r²SCAN with HSE06 band edges predicts that Ru on Hf's site in HfO2 [Pca21] (remark: not converged with the cell's size; less sure for a partly filled d or f shell; a charge may not be stable; the carriers may be the host's own; the host's gap may be too narrow) has a transition level above valence band (+4/+3) of 0.24 eV and a transition level below conduction band (+4/+3) of 5.85 eV.
r²SCAN gives a native silicon interstitial in beta-silicon nitride (net magnetization 1 μB (q = -3), 0 μB (q = -4), metastable geometry for q = -4) (remark: an unsure charge correction; this method missed its lab check) a transition level above valence band (-3/-4) of 4.95 eV and a transition level below conduction band (-3/-4) of 0.04 eV.
HSE06 predicts that a gold dopant on a titanium site in rutile titanium dioxide [P4_2/mnm] (remark: spin-orbit coupling matters here, and is left out; less sure for a partly filled d or f shell; the host's gap is unsure) has a transition level above valence band (+1/-1) of 1.62 eV, a transition level below conduction band (+1/-1) of 1.79 eV, a transition level above valence band (-1/-2) of 2.31 eV, a transition level below conduction band (-1/-2) of 1.10 eV, a transition level above valence band (-2/-3) of 2.56 eV and a transition level below conduction band (-2/-3) of 0.85 eV.
HSE06 predicts that a pair made of a single vacancy and a chlorine interstitial defect in silicon (Si) (energetically preferred configuration in each charge state) (remark: the spin is unsure) has a transition level above valence band (+2/+1) of 0.16 eV, a pressure coefficient of the transition level's height above the valence band (+2/+1) of -1 meV/GPa and a pressure coefficient of the transition level's depth below the conduction band (+2/+1) of -17 meV/GPa.
DD-r²SCAN gives a cobalt dopant on a gallium site in gallium nitride (GaN) (M_tot = 5 μ_B at q = +1, M_tot = 4 μ_B at q = 0) a transition level above valence band (+1/0) of 0.36 eV and a transition level below conduction band (+1/0) of 3.33 eV.
HSE06 gives Hf adatom on freestanding monolayer 1T-SnS2 (remark: a charge is only barely stable; such values missed their lab check) a transition level above valence band (-1/-2) of 2.36 eV, a transition level below conduction band (-1/-2) of 0.16 eV and a transition level relative to the vacuum level (-1/-2) of -5.08 eV.
HSE06 predicts that a vacancy of Zr in monoclinic ZrO2 [P21/c] (net spin 1 μB at charge -1 and 0 μB at charge -2, in a metastable form at charge -1) (remark: one charge is never the lowest (negative U)) has a transition level above valence band (-1/-2) of 2.07 eV and a transition level below conduction band (-1/-2) of 3.22 eV.
HSEsol predicts that Y on Zr's site in ZrSiO4 [I41/amd] (in its lowest form at each charge) (remark: not checked against measurements) has a transition level above valence band (0/-1) of 0.23 eV, a pressure coefficient of the transition level's height above the valence band (0/-1) of -4 meV/GPa and a pressure coefficient of the transition level's depth below the conduction band (0/-1) of 30 meV/GPa.